According to r2SCAN, the (10-1) facet of Mg9W12(OH)2S24Br16 in C2 has a surface energy of 0.50 J/m^2.
According to r2SCAN, the (12-1) facet of ScNiPd4Pt8 in P-1 has a surface energy of 1.62 J/m^2.
According to r2SCAN, the (100) facet of KLiTlGaF6 in F-43m has a surface energy of 0.42 J/m^2.
According to r2SCAN, the (112) facet of RbBa2VO5 in I4/mcm (remark: may be polar) has a surface energy of 1.09 J/m^2.